Crystal & Symmetry & Functional & Theoretical lowest direct bandgap [eV] \\
\hline
ZnIn2S2TeSe & P1 & LAK & 1.758 \\
PbCd2STe2 & Imm2 & revM11 & 6.022 \\